First-principles data

amorphous InGaZnO4 generated with a cooling rate of 270 K/ps, 12 O atoms (those within 4 Å of the defect) at an O vacancy (charge +2; the missing O was bonded to 2 In and 1 Zn; nearest metals Zn at 2.0 Å, In at 2.0 Å, In at 2.6 Å, Ga at 3.1 Å and Ga at 3.2 Å) | r2SCAN (remark: not checked against measurements; a learned potential made the glass; without the cell's charged background, about 0.2 eV higher per unit of positive charge) | mean initial-state O 1s binding-energy shift (relative to the same atoms without the defect) 0.25 eV